Computed values

SnAu2 in I4/mcm was studied in HSEsol (remark: doubtful), where its density of states within about 0.2 eV of the Fermi level equals 0.267 states/eV per atom. Within N12-SX, HfSr2O4 in Pbam ((001)-plane biaxial strain: -3%) is found to have a calculated band gap of 5.2 eV. In4Co6VMn in C2/m was studied in SevenNet-0 (machine-learned potential), where its bulk modulus equals 128 GPa. AlNaNH in P63mc was studied in LDA, where its mean electron effective mass equals 0.33 m_e. Within r²SCAN, Cu2CdSiSe4 in Pmn21 is found to have a volume of 22 Å³/atom. Within r²SCAN, NbPdS2 in P-6m2 is found to have a density of states within about 0.2 eV of the Fermi level of 0.533 states/eV per atom, a mean Fermi velocity of 3.444 10⁵ m/s, a Drude plasma energy (mean over directions) of 3.233 eV, a Drude plasma energy (in the basal plane) of 3.425 eV, a Drude plasma energy (along c) of 2.809 eV and a resistivity times mean free path, ρλ (mean over directions) of 18.39 10⁻¹⁶ Ω m². Ge3SeTe2 in P3m1 was studied in r²SCAN, where its lowest optical phonon at the zone centre (negative if imaginary) equals 47.42 cm⁻¹. Within BLYP, wurtzite MgSe ((10-10)-plane biaxial strain: -4.5%) is found to have a calculated band gap of 2.6 eV. As measured, unstrained MgSe (zinc blende, F-43m) has a band gap of 4.05 eV (300 K). NiAs-type CuSn in P63/mmc was studied in GGA-PBEsol, where its phonon-limited resistivity at 300 K equals 5 μΩ cm. PbSn8Si in I-4 (with the lattice vectors of Sn8GeSi) was studied in GGA-PBEsol, where its density of states within about 0.2 eV of the Fermi level equals 0.043 states/eV per atom. Within HSEsol, Mo4Ta in I4/m ((001)-plane biaxial strain: +3.6%) is found to have a density of states within about 0.2 eV of the Fermi level of 0.408 states/eV per atom, an energy relative to the unstrained cell of 68.77 meV/atom and a mean in-plane stress, positive in tension of 18.40 GPa. Y4Rh4PbSi3 in I4mm was studied in PET-MAD-S 1.6 (machine-learned potential) (remark: without LO-TO splitting), where its highest zone-center phonon frequency equals 324 cm-1.